DFT results

When Li₂PbMgO₄ (I4̄m2, No. 119) is calculated with r2SCAN, the theoretical direct band gap is 2.19 eV and the theoretical band-gap energy (incl. SOC) is 1.82 eV. When In₃GaSb₄ (I4̄2m, No. 121) is calculated with HSE06, the theoretical direct band gap is 0.43 eV, the theoretical band-gap energy (incl. SOC) is 0.17 eV and the theoretical lowest direct energy gap with spin–orbit effects is 0.17 eV. When Eu₂ZnNiO₆ (P2₁/c, No. 14) is calculated with HSE06, the theoretical direct band gap is 2.77 eV. When C20H22Br2N2O2 (P-1) is calculated with HSE06, the theoretical direct band gap is 3.32 eV and the theoretical band-gap energy (incl. SOC) is 3.14 eV.